Calculated properties

Crystal, Space group, Case, Functional, Remark, Result
BePd3, "Cmcm, No. 63", -, r2SCAN+SOC, not checked against measurements, "ballistic-limit conductance per cross-sectional area, current crossing the (111) plane 0.684 ×10¹⁵ S/m²; average Sharvin conductance per unit area over all plane orientations 0.621 ×10¹⁵ S/m²"
polar orthorhombic hafnium oxide, "Pca21, No. 29", "C–Ti defect pair (C_O–Ti_Hf), charge -1, spin 1/2, on the O site with 3 Hf at a mean 2.10 Å, about C1 symmetry, nucleus: C with 1 Ti at 1.89 Å and 2 Hf at 2.24 to 2.25 Å, part of the defect and with the most spin", HSE06 hybrid DFT, this charge is never the stable one; the electron may be partly the host's own, ¹³C isotropic hyperfine parameter a_iso 36.8 MHz; b(¹³C) (where A∥ = a + 2b) 52.4 MHz; N↑ − N↓ in the atom's Voronoi cell 0.676 electrons; atomic s spin population ρs (PAW sphere) 0.016 electrons; spin-up minus spin-down p occupation in the atom's PAW sphere 0.314 electrons
"a 4-atom Ag cluster on W(110), with half a layer of O in threefold hollows (2×1)", -, unreacted with the surface, DFT (PBEsol), "the same calculation in r2SCAN+rVV10 missed its lab check; a larger cell may hold a lower, longer shape", "total energy difference, heaped or upright configuration minus flat-lying configuration -0.39 eV"
AlAs (F-43m) with Be on 3.12% of the Al sites (6.8×10²⁰ cm⁻³), -, "periodic array of neutral dopants, at the undoped r2SCAN lattice", r2SCAN meta-GGA, not checked against measurements, Δ(E_VBM − EF) on switching on spin-orbit coupling for the pristine host in the rigid-band approximation (RBA) at the same p-type carrier density 0.077 eV
reaction Al(CH3)3* → Al(CH3)2* + CH3* on Al-terminated γ-TiAl(110) precovered with 3.7 CH3CH(CH3)O per nm², -, A = 1.37 nm², optB88-vdW//rev-vdW-DF2, "the same calculation in rev-vdW-DF2 missed its lab check on clean surfaces' barriers; an adsorbed state may be short-lived; it may split as it lands; the layer rearranges into a higher form than its reference, and a lower one may exist; the search may have missed a lower arrangement of the layer; the barrier may be far too high, as the top wasn't joined to the reactant; no saddle, as the path falls straight to the products", Ea along the proposed path (from the adsorbed reactant) 0.56 eV
diamond cubic Si, Fd-3m, "Au on Si's site next to interstitial Cr, charge 0, spin 3/2, about C3v symmetry, nucleus: Si with 3 Si at 2.35 to 2.36 Å, 1 Au at 2.50 Å and 1 Cr at 2.69 Å, 2.69 Å from the atom with the most spin, mean of 3 alike", DD-PBE0 on HSE06 geometries, may be spin-contaminated; sensitive to the k-mesh; the isotropic part lacks core polarization, isotropic hyperfine interaction with the ²⁹Si nucleus 35.5 MHz; anisotropic ²⁹Si hyperfine constant b (A∥ = a + 2b) 5.68 MHz
pristine β-Si3N4(0001), -, "N atom (in C6H17N2Si; bonded to 2 C and Si, and to Si of the surface; N-C 1.49 to 1.50 Å, N-Si 2.14 Å, N-surface Si 1.80 Å) of reacted SiMe2(NMe2)2 (split into C6H17N2Si (on N and Si) and H (on N)), 0.67 nm⁻² coverage", r2SCAN on r2SCAN+rVV10 geometries, "the surface is metastable, as it has a lower form; other products may be lower", "ground-state q_Bader(N) -1.58 e; net Bader charge of the core-ionized nitrogen atom, core-hole charge included -1.36 e; increase in the adsorbate's Bader electron population with the core hole (an overestimate of the charge transfer) 0.23"
InSb (F-43m) with Si on 6.25% of the In sites (9.0×10²⁰ cm⁻³), -, "periodic array of neutral dopants, at the undoped r2SCAN+rVV10 lattice, no spin-orbit coupling", HSE06 on r2SCAN geometries, this method missed its lab check; the Fermi level is uncertain; the sampled k-points may miss some valleys, EF − EV 1.252 eV; blue shift of the absorption edge 1.035 eV
α-cristobalite SiO2(101) with 4.9 single silanols per nm², -, "band of the bend of CH bonded to two C and Ru (mixed with the C-C stretch of CH bonded to two C and Ru; the 3rd highest in wavenumber of 5 such; 2 modes per cell) at the reacting site before the step O-Ru(C5H5)* + HCOOH → O-Ru(O2CH)* + CpH (earlier: RuCp2 binds at O-H and loses Cp as CpH), 1.6 nm² cell", DFT (PBEsol), "not checked against measurements; rough, from few k-points", "integrated IR absorption intensity per cell, summed over both in-plane polarisations 0.6 km/mol"
amorphous phase of In-Ga-Zn-O with 1:2:1 cation stoichiometry, -, "Ga atom (neighbours O at 1.85, 1.96, 1.97 and 2.19 Å; H at 1.60 Å; nearest metal Ga at 3.04 Å; 1.6 Å from the defect) at interstitial H (charge -1; as H on metal; nearest metals Ga at 1.6 Å, Zn at 2.1 Å, In at 2.8 Å, Zn at 3.0 Å and Zn at 3.2 Å)", HSE06 ΔSCF on r2SCAN geometries, "not checked against measurements; a learned potential made the glass; usually not the lowest form at this charge; without the cell's charged background, about 0.2 eV higher per unit of positive charge", "Ga 2p chemical shift in binding energy, referenced to the average of all Ga sites in the defect-free film -0.32 eV"
4H-silicon carbide, -, "Sc on the Si site paired with vanadium on the Si site, 4H polytype, charge 0, on the Si site with 4 C at 1.88 to 1.89 Å and the Si site with 4 C at 1.89 to 1.90 Å, atom: Sc with 4 C at 2.10 to 2.15 Å, part of the defect", r2SCAN meta-GGA, -, Sc Bader charge q (ground state) 1.71 e
gaseous PCl2(NiPr2), -, name: dichloro(diisopropylamino)phosphine, G0W0@ωB97X-D3(BJ)//ωB97X-D3(BJ), -, "negative of the energy of occupied level 13 relative to vacuum, counted from the highest, degenerate levels grouped 14.5 eV; negative of the energy of occupied level 14 relative to vacuum, counted from the highest, degenerate levels grouped 15.2 eV; negative of the energy of occupied level 15 relative to vacuum, counted from the highest, degenerate levels grouped 15.4 eV; negative of the energy of occupied level 16 relative to vacuum, counted from the highest, degenerate levels grouped 16.1 eV; negative of the energy of occupied level 17 relative to vacuum, counted from the highest, degenerate levels grouped 16.9 eV; negative of the energy of occupied level 18 relative to vacuum, counted from the highest, degenerate levels grouped 17.8 eV"